Calculated properties

Task: estimate the PBEsol result for orthorhombic ZrNb3 (010) [Cmmm] (4.8 Å slab).
Answer: density of electronic states g(E) within roughly 0.2 eV on either side of the Fermi level 1.486 states/eV per atom

Q: What does RPBE give for the (11-20) surface of RhCo [P-6m2] (5.3 Å film)?
A: The density of electronic states g(E) within roughly 0.2 eV on either side of the Fermi level is 1.289 states/eV per atom, the electron spin polarization in an energy window around EF is -57.50 % and the maximum local spin moment is 2.090 μB.

Q: What does LDA give for tetragonal CoNi2Cu (110) [P4mm] (7.1 Å slab)?
A: The density of electronic states g(E) within roughly 0.2 eV on either side of the Fermi level is 1.451 states/eV per atom, the electron spin polarization in an energy window around EF is -72.73 % and the maximum local spin moment is 1.818 μB.

Q: What does r2SCAN give for LiPd2Sb [Fm-3m]?
A: The density of electronic states g(E) within roughly 0.2 eV on either side of the Fermi level is 0.392 states/eV per atom and the average Fermi velocity is 8.397 10⁵ m/s.

Task: estimate the WC result for orthorhombic CrB4 (110) [Immm] (9.7 Å slab) (remark: doubtful).
Answer: density of electronic states g(E) within roughly 0.2 eV on either side of the Fermi level 0.320 states/eV per atom

Q: What does PBEsol give for hexagonal FeSi [P6_3/mmc]?
A: The density of electronic states g(E) within roughly 0.2 eV on either side of the Fermi level is 0.760 states/eV per atom, the average Fermi velocity is 3.655 10⁵ m/s, the electron spin polarization in an energy window around EF is -5.37 % and the maximum local spin moment is 0.836 μB.

Q: What does PBE give for the (010) surface of ZrTiSi4 [Amm2] (5.4 Å film)?
A: The density of electronic states g(E) within roughly 0.2 eV on either side of the Fermi level is 0.795 states/eV per atom.

Q: What does LDA give for hexagonal MnNiAl [P6_3/mmc]?
A: The density of electronic states g(E) within roughly 0.2 eV on either side of the Fermi level is 0.696 states/eV per atom, the electron spin polarization in an energy window around EF is -38.74 % and the maximum local spin moment is 2.937 μB.

Q: What does WC give for Nb (110) (14.0 Å slab)?
A: The density of electronic states g(E) within roughly 0.2 eV on either side of the Fermi level is 1.434 states/eV per atom.

Task: estimate the revPBE result for monoclinic NbMoS4 [Cm].
Answer: density of electronic states g(E) within roughly 0.2 eV on either side of the Fermi level 0.488 states/eV per atom

Task: estimate the PBE result for trigonal FeNiSe2 [P-3m1].
Answer: density of electronic states g(E) within roughly 0.2 eV on either side of the Fermi level 1.055 states/eV per atom, average Fermi velocity 2.581 10⁵ m/s, G_VRH 37.28 GPa, polycrystalline Young's modulus (Hill) 101.7 GPa, elastic modulus C11 190.0 GPa and elastic modulus C12 100.6 GPa

Task: estimate the r2SCAN result for orthorhombic Zr3TiN2 (010) [Amm2] (3.8 Å slab).
Answer: density of electronic states g(E) within roughly 0.2 eV on either side of the Fermi level 0.860 states/eV per atom

Task: estimate the r2SCAN result for trigonal PbCdSnTe3 [P3m1].
Answer: density of electronic states g(E) within roughly 0.2 eV on either side of the Fermi level 0.023 states/eV per atom

Task: estimate the LDA result for cubic CdO (001) [Fm-3m] (7.0 Å slab).
Answer: density of electronic states g(E) within roughly 0.2 eV on either side of the Fermi level 0.068 states/eV per atom

Q: What does LDA give for orthorhombic Co2NiCu2 (001) [Immm] (12.4 Å slab)?
A: The density of electronic states g(E) within roughly 0.2 eV on either side of the Fermi level is 1.292 states/eV per atom, the electron spin polarization in an energy window around EF is -66.53 % and the maximum local spin moment is 1.738 μB.

Q: What does PBEsol give for trigonal NiCo2Si6 [P-3m1]?
A: The density of electronic states g(E) within roughly 0.2 eV on either side of the Fermi level is 0.225 states/eV per atom.

Q: What does r2SCAN give for orthorhombic PdPtSn8 [C222]?
A: The density of electronic states g(E) within roughly 0.2 eV on either side of the Fermi level is 0.328 states/eV per atom.

Task: estimate the MS2 result for the (10-10) surface of Hf2TiCN2 [P-3m1] (11.0 Å film).
Answer: density of electronic states g(E) within roughly 0.2 eV on either side of the Fermi level 0.320 states/eV per atom

Task: estimate the PBEsol result for the (001) surface of ZrS [P4/nmm] (21.4 Å film).
Answer: density of electronic states g(E) within roughly 0.2 eV on either side of the Fermi level 0.567 states/eV per atom

Q: What does PBEsol give for trigonal CoAl2 (11-20) [P-3m1] (6.9 Å slab)?
A: The density of electronic states g(E) within roughly 0.2 eV on either side of the Fermi level is 0.804 states/eV per atom, the electron spin polarization in an energy window around EF is -37.01 % and the maximum local spin moment is 1.181 μB.

Q: What does PW91 give for theta-Al2Cu (100) [I4/mcm] (8.9 Å slab)?
A: The density of electronic states g(E) within roughly 0.2 eV on either side of the Fermi level is 0.405 states/eV per atom.

Q: What does vdW-DF give for a (110)-oriented slab of NiAl (thickness ≈ 8 Å)?
A: The density of electronic states g(E) within roughly 0.2 eV on either side of the Fermi level is 0.520 states/eV per atom.

Task: estimate the SCAN result for a (101)-oriented slab of TiH2 (~8 Å thick, outermost H replaced by Cl).
Answer: density of electronic states g(E) within roughly 0.2 eV on either side of the Fermi level 0.347 states/eV per atom

Q: What does PBE give for orthorhombic Fe5Ni [Cmmm] (remark: doubtful)?
A: The density of electronic states g(E) within roughly 0.2 eV on either side of the Fermi level is 0.790 states/eV per atom.